Computed values

1. Li2HfO3 in Immm: DFT (PBEsol) ΔE vs. C2/c order 10.03 meV/atom
2. Pb3Se2Te in C2/m, Immm site ordering: DFT-LDA (remark: doubtful: it includes the strain energy of another functional's geometry) ΔE vs. C2/c order 1.778 meV/atom
3. Hf2CrN3 in C2/m, Immm order: DFT (PBE) (remark: doubtful: it includes the strain energy of another functional's geometry) ΔE vs. C2/c order -18.72 meV/atom
4. LiAuS2 in P-1, ordering with P-1 symmetry, 64% of pairs unlike: DFT (PBE) ΔE vs. C2/c order -3.294 meV/atom